Simulation summary

Cs2S3 (Cmc21) (-1% biaxial strain in the (010) plane) was studied in PBEsol (remark: without LO-TO splitting), where its highest optical phonon frequency at Γ equals 460 cm-1.
Within MACE-MPA-0 (machine-learned potential), Hg2SeTe (No. 115) (-1.5% uniaxial strain along [001]) (remark: without LO-TO splitting) is found to have a highest optical phonon frequency at Γ of 128 cm-1.
Within PET-OMat-S (machine-learned potential), SnSi5C6 (No. 156) (remark: without LO-TO splitting) is found to have a highest optical phonon frequency at Γ of 919 cm-1.
Within SevenNet-l3i5 (machine-learned potential), InFe3O6 (No. 146) (remark: without LO-TO splitting) is found to have a highest optical phonon frequency at Γ of 628 cm-1.